Simulation summary

Calculations on W (space group Im-3m) (tensile axis ∥ [221], all other σij = 0) with r²SCAN yield a small-strain Young's modulus of 411 GPa.
With r²SCAN, we obtain for NiAl (space group Pm-3m) (in tension along [211], other stresses relaxed) a small-strain Young's modulus of 223 GPa.
Calculations on LiO₃Ta (space group R3c) (LiNbO₃-type crystal, [2-1-10] compressive loading, cell otherwise free to relax) with r²SCAN yield a small-strain Young's modulus of 216 GPa.
With r²SCAN, we obtain for Ru (space group P63/mmc) (in compression along [0001], other stresses relaxed) a small-strain Young's modulus of 592 GPa.
With r²SCAN, we obtain for CW (space group P-6m2) (structure type WC, tensile axis ∥ [10-10], other σij = 0) a small-strain Young's modulus of 642 GPa.
With r²SCAN, we obtain for Si3N4 (space group P63/m) (β-Si3N4-type structure, in compression along [10-10], other stresses relaxed) a small-strain Young's modulus of 345 GPa.
With r²SCAN, we obtain for CSi (space group P6₃mc) (4H, uniaxial tensile stress along [0001]) a small-strain Young's modulus of 570 GPa.
Calculations on InP (space group F-43m) (in tension along [100], other stresses relaxed) with r²SCAN yield a small-strain Young's modulus of 60 GPa.
Calculations on AlRu (space group Pm-3m) (under uniaxial compression along [110], all other stress components relaxed) with r²SCAN yield a small-strain Young's modulus of 306 GPa.
With r²SCAN, we obtain for LiNbO₃ (space group R3c) (LiNbO₃-type crystal, [0001] compressive loading, cell otherwise free to relax) a small-strain Young's modulus of 205 GPa.
Calculations on CdTe (space group F-43m) (tensile axis ∥ [100], all other σij = 0) with r²SCAN yield a small-strain Young's modulus of 23.8 GPa.
Calculations on Ge (space group Fd-3m) (tensile axis ∥ [111], all other σij = 0) with r²SCAN yield a small-strain Young's modulus of 152 GPa.
Calculations on TiSi2 (space group Fddd) (C54 structure, axes b < a < c, in tension along [100], other stresses relaxed) with r²SCAN yield a small-strain Young's modulus of 326 GPa.
With r²SCAN, we obtain for Ir (space group Fm-3m) (tensile axis ∥ [100], all other σij = 0) a small-strain Young's modulus of 492 GPa.
With r²SCAN, we obtain for Ga₂O₃ (space group C2/m) (β-Ga2O3 structure, b < c < a, β = 104°, uniaxial compression along [100], all other stress components relaxed) a small-strain Young's modulus of 166 GPa.
With r²SCAN, we obtain for CoSi₂ (space group Fm-3m) (fluorite, under uniaxial compressive stress in the [111] direction) a small-strain Young's modulus of 265 GPa.